DFT results

| crystal | space group | system | method | remark | result |
|---|---|---|---|---|---|
| tungsten manganese silicide W4MnSi2 | I4/mcm | - | r2SCAN | - | formation energy -0.1 eV/atom |
| Li2B3ON3 | Pm | - | r2SCAN | - | computed least direct gap 4.99 eV |
| VSb2Se7 | P-1 | - | r2SCAN+rVV10 | - | formation energy -0.4 eV/atom |
| D019 PtCo3 | P63/mmc | double counting: fixed, bands: pbesol, kelvin: 600 | PBEsol+DMFT at 600 K with a fixed double counting | - | magnetic ions' share of the states at the poorer edge of the gap by DMFT, taken as 0 if there is no gap or a wide band sets it 0.00 % |
| SrMoFe intermetallic | P4/nmm | - | r2SCAN | - | volume 28 Å³/atom |
| calcium zirconium oxide Ca3ZrO5 | Cmcm | - | r2SCAN | - | density 3.95 g/cm³; energy above competing phases 80 meV/atom; cohesive energy 6.26 eV/atom |
| cobalt titanium molybdenum sulfide CoTiMoS6 | R-3m | - | r2SCAN+rVV10 | - | density 4.15 g/cm³; energy above competing phases 63 meV/atom; cohesive energy 4.76 eV/atom; states at Fermi level 0.12 per eV per atom |
| Ti2VFe intermetallic | Fm-3m | - | PBEsol | - | shear modulus 65 GPa; Young's modulus 171 GPa |
| calcium hafnium oxide CaHf2O5 | P21/c | (010)-oriented surface | r2SCAN | - | ionization potential 6.8 eV |
| Sr2ZnSiS5 | Pbca | - | r2SCAN+rVV10 | - | formation energy -1.6 eV/atom |
| Al3SiBC4 | R3m | (10-14)-oriented surface | r2SCAN | may be polar | surface energy 2.2 J/m2 |
| potassium tungsten bromide K3W2Br9 | P63/m | - | HSEsol | - | volume 30 Å³/atom |
| RbBe2(BO3)F2 | R32 | - | G0W0 from r2SCAN | - | computed excess of the least direct gap over the band gap by G0W0, before the exciton 0.02 eV |
| cubic boron phosphide | - | - | r2SCAN | - | magnetic moment 0.0 μB/atom |
| CaAlSn5 intermetallic | P-3m1 | - | r2SCAN | - | formation energy -0.2 eV/atom |
| calcium tantalum tungsten oxide Ca2TaWO6 | P21/c | - | r2SCAN | - | bulk modulus 184 GPa |